Computed values

Task: estimate the PBEsol result for Fr2AsOF5 in I4mm (-1.6% uniaxial strain along [110]).
Answer: computed band gap 3.07 eV

Task: estimate the mBEEF result for Sc5Ag4In in P4/mmm.
Answer: computed band gap 0.00 eV

Q: What does PBEsol+D3(BJ) give for AlO₂ (aluminum oxide) in P1̄, no. 2?
A: The computed band gap is 2.45 eV.

Task: estimate the HSE06 result for TaNb₆WC₄ (tantalum niobium tungsten carbide) in P3m1, no. 156 (+0.5% biaxial strain in the (0001) plane).
Answer: computed band gap 0.00 eV